crystal; case; method; remark; result
aqueous-phase, H3PO4-facilitated hydrolysis of the B-N linkage in the B(NH2)(OH)-NHB(NH2)2 cluster model of boron nitride; 3 additional explicit water molecules, 1 M etchant, associative mechanism; ωB97M-V/C-PCM//B3LYP-D4; "this method missed its lab check; in ωB97M-V/SMD it lies below a neighboring minimum, so is no barrier from that side"; Gibbs free energy of the second transition state (H transfer) relative to the separated reactants at 25 °C 12.8 kJ mol⁻¹
HF/H3PO4 cleavage of the Si-O bond in Si(OH)2F-OH in water; associative mechanism, 3 additional explicit waters, preformed etchant complex at 1 mol/L; PBE0-D3(BJ)/SMD//B3LYP-D4; "this method missed its lab check; in ωB97M-V/SMD it lies below a neighboring minimum, so is no barrier from that side"; Gibbs free energy of the second transition state (H transfer) relative to the separated reactants at 25 °C 20.9 kJ mol⁻¹
oxidation of the Si–H bond in SiH2(OH)-H by peracetic acid in aqueous solution; explicit solvation by 3 extra waters, 1 molar etchant, oxidation in more than one elementary step; LC-ωPBE-D3(BJ)/SMD//B3LYP-D4; "this method missed its lab check; in ωB97M-V/SMD it lies below a neighboring minimum, so is no barrier from that side"; Gibbs free energy of TS2 (2 H transfers) relative to the separated reactants at 25 °C 61.2 kJ mol⁻¹
F⁻-induced Si–Si bond scission in the silicon model cluster Si(OH)3–Si(SiH3)3 in water; 3 additional explicit water molecules, 1 M etchant, associative mechanism; ωB97M-V/SMD//B3LYP-D4; "this method missed its lab check; the vibrations don't confirm a saddle"; Gibbs energy change from the separated reactants to transition state 2 (Si–Si bond scission) at 25 °C 25.8 kJ mol⁻¹